[DFT (r2SCAN)] amorphous In-Ga-Zn oxide (In:Ga:Zn = 1:2:1), Ga atom (bonded to 4 O; 3.45 Å from the defect) at an O vacancy (charge 0; the missing O was bonded to 1 In and 2 Zn; nearest metals Zn at 1.6 Å, In at 1.6 Å, Zn at 1.9 Å, Ga at 3.4 Å and Ga at 3.6 Å) (remark: not checked against measurements; a learned potential made the glass; with the core hole its sign may differ): initial-state gallium 1s core-electron binding energy minus its mean value in the film without defects = 0.39 eV, Ga 1s binding energy shift in the initial-state approximation, relative to the same atom without the defect = -0.10 eV
[DFT (r2SCAN)] Ga₂O₃ with an amorphous structure, Ga atom (bonded to 4 O; 2.41 Å from the defect) at interstitial H (charge -1; as H on metal; nearest metals Ga at 1.5 Å, Ga at 2.4 Å, Ga at 3.1 Å, Ga at 3.2 Å and Ga at 3.3 Å) (remark: not checked against measurements; a learned potential made the glass; usually not the lowest form at this charge; without the cell's charged background, about 0.2 eV higher per unit of positive charge; with the core hole its sign may differ): initial-state gallium 1s core-electron binding energy minus its mean value in the film without defects = -0.20 eV, Ga 1s binding energy shift in the initial-state approximation, relative to the same atom without the defect = -0.58 eV
[DFT (r2SCAN)] amorphous In-Ga mixed oxide with a molar In-to-Ga ratio of 1:2, Ga atom (bonded to 4 O; 3.79 Å from the defect) at an O vacancy (charge 0; the missing O was bonded to 2 In and 2 Ga; nearest metals Ga at 1.5 Å, In at 1.8 Å, In at 2.2 Å, Ga at 2.5 Å and Ga at 3.7 Å) (remark: not checked against measurements; a learned potential made the glass; with the core hole its sign may differ): initial-state gallium 1s core-electron binding energy minus its mean value in the film without defects = 0.24 eV, Ga 1s binding energy shift in the initial-state approximation, relative to the same atom without the defect = -0.17 eV
[DFT (r2SCAN)] amorphous indium gallium zinc oxide with an atomic ratio of In:Ga:Zn = 3:1:1, Ga atom (neighbours O at 1.83, 1.84 and 1.86 Å; H at 1.54 Å; nearest metal In at 2.94 Å; 1.54 Å from the defect) at an O vacancy with one H 3.4 Å away (charge -1; as H on metal; the missing O was bonded to 2 In, 1 Ga and 1 Zn; the metals nearest to the vacant site are In at 1.9 Å, In at 1.9 Å, In at 2.5 Å, Zn at 2.5 Å and Ga at 3.3 Å) (remark: not checked against measurements; a learned potential made the glass; metals trap two of the electrons, and in HSE06 such forms are almost never as stable as charge +1; without the cell's charged background, about 0.2 eV higher per unit of positive charge; with the core hole its sign may differ): initial-state gallium 1s core-electron binding energy minus its mean value in the film without defects = -0.39 eV, Ga 1s binding energy shift in the initial-state approximation, relative to the same atom without the defect = -0.13 eV
[DFT (r2SCAN)] amorphous In-Ga mixed oxide with a molar In-to-Ga ratio of 2:1, Ga atom (bonded to 5 O; 3.79 Å from the defect) at an O vacancy (charge 0; the missing O was bonded to 1 In and 2 Ga; nearest metals In at 1.5 Å, Ga at 1.9 Å, In at 3.2 Å, Ga at 3.2 Å and Ga at 3.4 Å) (remark: not checked against measurements; a learned potential made the glass; includes a lasting rearrangement of the glass; with the core hole its sign may differ): initial-state gallium 1s core-electron binding energy minus its mean value in the film without defects = -0.08 eV, Ga 1s binding energy shift in the initial-state approximation, relative to the same atom without the defect = -0.24 eV
[DFT (r2SCAN)] amorphous Ga-Zn mixed oxide with a molar Ga-to-Zn ratio of 1:1, Ga atom (bonded to 4 O and 1 H; to 4 O without the defect; 1.86 Å from the defect) at an O vacancy holding one H (charge +1; as H on metal; the missing O was bonded to 2 Ga and 1 Zn; nearest metals Ga at 1.8 Å, Ga at 1.9 Å, Zn at 2.6 Å, Zn at 2.9 Å and Ga at 3.3 Å) (remark: not checked against measurements; a learned potential made the glass; without the cell's charged background, about 0.2 eV higher per unit of positive charge; with the core hole its sign may differ): initial-state gallium 1s core-electron binding energy minus its mean value in the film without defects = 0.44 eV, Ga 1s binding energy shift in the initial-state approximation, relative to the same atom without the defect = 0.31 eV
[DFT (r2SCAN)] amorphous Ga-Zn oxide (Ga:Zn = 1:2), Ga atom (bonded to 5 O; to 4 O without the defect; 3.71 Å from the defect) at an O vacancy with one H 2.1 Å away (charge +1; as H on metal; the missing O was bonded to 3 Ga; the metals nearest to the vacant site are Ga at 1.9 Å, Ga at 2.2 Å, Ga at 2.4 Å, Zn at 2.6 Å and Zn at 2.7 Å) (remark: not checked against measurements; a learned potential made the glass; without the cell's charged background, about 0.2 eV higher per unit of positive charge; with the core hole its sign may differ): initial-state gallium 1s core-electron binding energy minus its mean value in the film without defects = 0.21 eV, Ga 1s binding energy shift in the initial-state approximation, relative to the same atom without the defect = 0.28 eV
[DFT (r2SCAN)] amorphous In-Ga oxide (In:Ga = 1:5), Ga atom (bonded to 5 O; 3.17 Å from the defect) at an O vacancy holding two H (charge 0; as two H on metals; the missing O was bonded to 1 In and 2 Ga; nearest metals Ga at 1.6 Å, Ga at 2.1 Å, In at 2.4 Å, Ga at 3.2 Å and Ga at 3.6 Å) (remark: not checked against measurements; a learned potential made the glass; with the core hole its sign may differ): initial-state gallium 1s core-electron binding energy minus its mean value in the film without defects = 0.03 eV, Ga 1s binding energy shift in the initial-state approximation, relative to the same atom without the defect = 0.01 eV
[DFT (r2SCAN)] amorphous indium gallium zinc oxide with an atomic ratio of In:Ga:Zn = 1:4:1, Ga atom (bonded to 5 O; 3.65 Å from the defect) at an O vacancy with one H 2.0 Å away (charge -1; as H on metal; the missing O was bonded to 1 In and 2 Ga; the metals nearest to the vacant site are Ga at 1.5 Å, In at 1.6 Å, Ga at 2.3 Å, Ga at 3.3 Å and Zn at 3.6 Å) (remark: not checked against measurements; a learned potential made the glass; metals trap two of the electrons, and in HSE06 such forms are almost never as stable as charge +1; without the cell's charged background, about 0.2 eV higher per unit of positive charge; with the core hole its sign may differ): initial-state gallium 1s core-electron binding energy minus its mean value in the film without defects = 0.60 eV, Ga 1s binding energy shift in the initial-state approximation, relative to the same atom without the defect = 0.02 eV
[DFT (r2SCAN)] amorphous indium gallium zinc oxide with an atomic ratio of In:Ga:Zn = 2:3:1, Ga atom (bonded to 4 O; 3.13 Å from the defect) at interstitial H (charge -1; as a hydroxyl; nearest metals Ga at 2.5 Å, In at 2.7 Å, Ga at 2.9 Å, In at 2.9 Å and Ga at 3.1 Å) (remark: not checked against measurements; a learned potential made the glass; metals trap two of the electrons, and in HSE06 such forms are almost never as stable as charge +1; without the cell's charged background, about 0.2 eV higher per unit of positive charge; with the core hole its sign may differ): initial-state gallium 1s core-electron binding energy minus its mean value in the film without defects = -0.19 eV, Ga 1s binding energy shift in the initial-state approximation, relative to the same atom without the defect = 0.01 eV
[DFT (r2SCAN)] amorphous indium gallium zinc oxide with an atomic ratio of In:Ga:Zn = 1:1:2, Ga atom (bonded to 4 O; 3.51 Å from the defect) at an O vacancy holding one H (charge -1; as H on metal; the missing O was bonded to 1 In, 1 Ga and 2 Zn; nearest metals In at 1.7 Å, Zn at 2.1 Å, Zn at 2.2 Å, Ga at 2.6 Å and Ga at 3.5 Å) (remark: not checked against measurements; a learned potential made the glass; metals trap two of the electrons, and in HSE06 such forms are almost never as stable as charge +1; without the cell's charged background, about 0.2 eV higher per unit of positive charge; with the core hole its sign may differ): initial-state gallium 1s core-electron binding energy minus its mean value in the film without defects = 0.70 eV, Ga 1s binding energy shift in the initial-state approximation, relative to the same atom without the defect = 0.12 eV
[DFT (r2SCAN)] melt-quenched amorphous InGaZnO₄ (quench rate 270 K/ps), Ga atom (bonded to 4 O; 3.90 Å from the defect) at an O vacancy (charge +2; the missing O was bonded to 1 In and 2 Ga; nearest metals Ga at 2.0 Å, In at 2.1 Å, In at 2.8 Å, Ga at 3.0 Å and Ga at 3.1 Å) (remark: not checked against measurements; a learned potential made the glass; without the cell's charged background, about 0.2 eV higher per unit of positive charge; with the core hole its sign may differ): initial-state gallium 1s core-electron binding energy minus its mean value in the film without defects = 0.60 eV, Ga 1s binding energy shift in the initial-state approximation, relative to the same atom without the defect = -0.06 eV
[DFT (r2SCAN)] amorphous Ga-Zn mixed oxide with a molar Ga-to-Zn ratio of 2:1, Ga atom (neighbours O at 1.88, 1.92, 1.92 and 1.96 Å; H at 1.69 Å; nearest metal Zn at 2.80 Å; 1.69 Å from the defect) at interstitial H (charge -1; as H on metal; nearest metals Ga at 1.7 Å, Ga at 1.8 Å, Zn at 2.7 Å, Zn at 3.0 Å and Ga at 3.1 Å) (remark: not checked against measurements; a learned potential made the glass; usually not the lowest form at this charge; without the cell's charged background, about 0.2 eV higher per unit of positive charge; with the core hole its sign may differ): initial-state gallium 1s core-electron binding energy minus its mean value in the film without defects = -0.33 eV, Ga 1s binding energy shift in the initial-state approximation, relative to the same atom without the defect = -0.67 eV
[DFT (r2SCAN)] amorphous In-Ga-Zn oxide (In:Ga:Zn = 2:1:3), Ga atom (bonded to 4 O; 3.50 Å from the defect) at an O vacancy holding one H (charge -1; as H on metal; the missing O was bonded to 1 Ga and 3 Zn; nearest metals Ga at 1.8 Å, Zn at 1.9 Å, Zn at 2.5 Å, Zn at 2.9 Å and Zn at 3.3 Å) (remark: not checked against measurements; a learned potential made the glass; it may ionize in a larger cell; metals trap two of the electrons, and in HSE06 such forms are almost never as stable as charge +1; without the cell's charged background, about 0.2 eV higher per unit of positive charge; with the core hole its sign may differ): initial-state gallium 1s core-electron binding energy minus its mean value in the film without defects = -0.26 eV, Ga 1s binding energy shift in the initial-state approximation, relative to the same atom without the defect = -0.06 eV
[DFT (r2SCAN)] amorphous Ga-Zn oxide (Ga:Zn = 5:1), Ga atom (bonded to 6 O; 3.35 Å from the defect) at interstitial H (charge -1; as H on metal; nearest metals Ga at 1.5 Å, Zn at 2.2 Å, Ga at 2.7 Å, Ga at 3.0 Å and Ga at 3.3 Å) (remark: not checked against measurements; a learned potential made the glass; usually not the lowest form at this charge; includes a lasting rearrangement of the glass; without the cell's charged background, about 0.2 eV higher per unit of positive charge; with the core hole its sign may differ): initial-state gallium 1s core-electron binding energy minus its mean value in the film without defects = -0.12 eV, Ga 1s binding energy shift in the initial-state approximation, relative to the same atom without the defect = 0.10 eV
[DFT (r2SCAN)] amorphous indium gallium zinc oxide with an atomic ratio of In:Ga:Zn = 2:1:2, Ga atom (bonded to 4 O; 3.65 Å from the defect) at an O vacancy (charge +2; the missing O was bonded to 2 In and 1 Ga; nearest metals Ga at 2.0 Å, In at 2.4 Å, In at 2.4 Å, Zn at 3.1 Å and Ga at 3.3 Å) (remark: not checked against measurements; a learned potential made the glass; without the cell's charged background, about 0.2 eV higher per unit of positive charge; with the core hole its sign may differ): initial-state gallium 1s core-electron binding energy minus its mean value in the film without defects = -0.44 eV, Ga 1s binding energy shift in the initial-state approximation, relative to the same atom without the defect = 0.17 eV